DFT results

Q: What does DFT-HSE06 give for TiNbMo4 [P-3m1]?
A: The lowest Γ-point phonon frequency excluding acoustic modes (imaginary reported as negative) is 177.1 1/cm.

Task: estimate the SevenNet-0 (machine-learned potential) result for MnCo$_4$Ga$_3$ [R$\bar{3}$m] (-1.2% biaxial strain in the (0001) plane).
Answer: lowest Γ-point phonon frequency excluding acoustic modes (imaginary reported as negative) 111.0 1/cm

Q: What does DFT-HSE06 give for Mg2ScPd [F-43m]?
A: The lowest Γ-point phonon frequency excluding acoustic modes (imaginary reported as negative) is 93.71 1/cm.

Task: estimate the DFT-PBEsol result for Y$_2$Co$_2$In [Immm].
Answer: lowest Γ-point phonon frequency excluding acoustic modes (imaginary reported as negative) 117.2 1/cm

Task: estimate the DFT-PBEsol result for Y4AsP2Se [P2/m] (-0.75% biaxial strain in the (001) plane).
Answer: lowest Γ-point phonon frequency excluding acoustic modes (imaginary reported as negative) 102.3 1/cm

Task: estimate the DFT-PBEsol result for SrZrSO$_6$ [P312].
Answer: lowest Γ-point phonon frequency excluding acoustic modes (imaginary reported as negative) 43.08 1/cm, mean high-frequency relative permittivity 3.764, n$_{avg}$ (long-wavelength limit, mean over directions) 1.940 and birefringence (n$_e$ − n$_o$) -0.265

Task: estimate the DFT-PBEsol result for KInC$_2$O$_6$ [R$\bar{3}$] (+0.8% biaxial strain in the (0001) plane).
Answer: lowest Γ-point phonon frequency excluding acoustic modes (imaginary reported as negative) 106.7 1/cm, mean high-frequency relative permittivity 2.799, n$_{avg}$ (long-wavelength limit, mean over directions) 1.673 and birefringence (n$_e$ − n$_o$) -0.263

Task: estimate the DFT-PBEsol result for Ba$_2$SrCa$_7$Zn$_2$ [I4mm] (on the lattice of Ba2SrCa7Mg2).
Answer: lowest Γ-point phonon frequency excluding acoustic modes (imaginary reported as negative) 38.50 1/cm

Q: What does DFT-r2SCAN give for NbNi$_2$ [Immm] (+1.2% biaxial strain in the (001) plane)?
A: The lowest Γ-point phonon frequency excluding acoustic modes (imaginary reported as negative) is 164.1 1/cm.

Q: What does HSE06+D3 give for TeSe$_2$ [C2]?
A: The lowest Γ-point phonon frequency excluding acoustic modes (imaginary reported as negative) is 95.00 1/cm.

Q: What does CHGNet 0.3.0 (machine-learned potential) give for Cu$_2$In [Cmcm] (+1.5% biaxial strain in the (001) plane)?
A: The lowest Γ-point phonon frequency excluding acoustic modes (imaginary reported as negative) is 39.45 1/cm.

Q: What does DFT-r2SCAN give for Ga8PAs3Sb4 [R3m]?
A: The lowest Γ-point phonon frequency excluding acoustic modes (imaginary reported as negative) is 28.10 1/cm, the average lattice thermal conductivity at 300 K is 17.58 W/m-K, the κ$_{lat}$ ⊥ c at 300 K is 20.18 W/m-K, the c-axis lattice thermal conductivity at 300 K is 12.39 W/m-K and the average lattice thermal conductivity of the isotopically pure crystal at 300 K is 17.93 W/m-K.

Task: estimate the PET-OMAD-S+D3(BJ) (machine-learned potential) result for MgCd$_2$HgSe$_4$ [Pmm2].
Answer: lowest Γ-point phonon frequency excluding acoustic modes (imaginary reported as negative) 21.43 1/cm, average lattice thermal conductivity at 300 K 1.032 W/m-K and average lattice thermal conductivity of the isotopically pure crystal at 300 K 1.040 W/m-K

Task: estimate the DFT-r2SCAN result for Mg$_5$SeTe$_4$ [I$\bar{4}$m2].
Answer: lowest Γ-point phonon frequency excluding acoustic modes (imaginary reported as negative) 41.55 1/cm, mean high-frequency relative permittivity 4.858, n$_{avg}$ (long-wavelength limit, mean over directions) 2.204 and birefringence (n$_e$ − n$_o$) 0.004

Q: What does DFT-r2SCAN give for Pd$_2$Ni [I4/mmm] (+3% uniaxial strain along [001], other dimensions held) (remark: doubtful: the result may have an error that comes from the set-up or the analysis)?
A: The lowest Γ-point phonon frequency excluding acoustic modes (imaginary reported as negative) is -78.66 1/cm.

Q: What does DFT-r2SCAN give for InB$_4$P$_5$ [R3m]?
A: The lowest Γ-point phonon frequency excluding acoustic modes (imaginary reported as negative) is 38.11 1/cm.

Task: estimate the DFT-r2SCAN result for Ca2Bi2O7 [C2/m] (on the lattice of Ca2V2O7).
Answer: lowest Γ-point phonon frequency excluding acoustic modes (imaginary reported as negative) -104.4 1/cm

Q: What does MACE-MPA-0+D3(BJ) (machine-learned potential) give for MgHg$_2$Zn$_3$Se$_6$ [P3m1]?
A: The lowest Γ-point phonon frequency excluding acoustic modes (imaginary reported as negative) is 16.99 1/cm.

Task: estimate the DFT-PBEsol result for Ag$_6$As$_2$O$_6$SeS [R3].
Answer: lowest Γ-point phonon frequency excluding acoustic modes (imaginary reported as negative) 16.82 1/cm

Q: What does r²SCAN+D3(BJ)-ATM give for Be$_2$PN$_3$ [Cmc2$_1$] (+1.5% uniaxial strain along [001], other dimensions held)?
A: The lowest Γ-point phonon frequency excluding acoustic modes (imaginary reported as negative) is 330.0 1/cm, the mean high-frequency relative permittivity is 4.361 and the n$_{avg}$ (long-wavelength limit, mean over directions) is 2.088.

Task: estimate the DFT-r2SCAN result for HfPbSi2O8 [I-4m2].
Answer: lowest Γ-point phonon frequency excluding acoustic modes (imaginary reported as negative) 132.0 1/cm, average lattice thermal conductivity at 300 K 12.25 W/m-K, κ$_{lat}$ ⊥ c at 300 K 11.82 W/m-K, c-axis lattice thermal conductivity at 300 K 13.12 W/m-K and average lattice thermal conductivity of the isotopically pure crystal at 300 K 12.30 W/m-K

Task: estimate the SevenNet-l3i5 (machine-learned potential) result for rhombohedral Hg₅SSeTe₃ [No. 160] (+2% uniaxial deformation along [0001], cell otherwise fixed).
Answer: lowest Γ-point phonon frequency excluding acoustic modes (imaginary reported as negative) 14.84 1/cm

Task: estimate the rev-vdW-DF2 result for AgHg$_2$InSe$_4$ [I$\bar{4}$2m] (-2% biaxial strain in the (001) plane).
Answer: lowest Γ-point phonon frequency excluding acoustic modes (imaginary reported as negative) 11.91 1/cm

Q: What does rVV10 give for ZrTiSe$_4$ [P2/m]?
A: The lowest Γ-point phonon frequency excluding acoustic modes (imaginary reported as negative) is -72.11 1/cm.